Simulation summary

r²SCAN+U predicts that perovskite lanthanum titanium trioxide (No. 62) has an incompressibility of 168 GPa. r²SCAN gives Al₂Si (No. 123) a V/N of 17.9 Å³ per atom. r²SCAN+rVV10 gives silicon monoselenide (SiSe) (No. 2) a formation enthalpy of -0.35 eV/atom. r²SCAN+rVV10 gives Zr₂SnO₆ (No. 164) a formation enthalpy of -3.06 eV/atom.